First-principles data

According to r²SCAN on r²SCAN+rVV10 geometries, a surface Zn atom (bonded to 3 O; 1.4 Å below the adsorbate-free surface's top heavy atom) beside intact adsorbed SiH4 on hydroxylated wurtzite ZnO(0001) with a bridging OH density of 5.6 × 10¹⁴ cm⁻² (adsorbate coverage of 0.92 per nm²) (remark: the slab has an unscreened polarization field; at best metastable, as a reacted form is lower; a bond of the surface opens) has a Bader charge on Zn in the ground state of 1.21 e and a final-state Bader charge of Zn, including the core-hole charge of 1.77 e.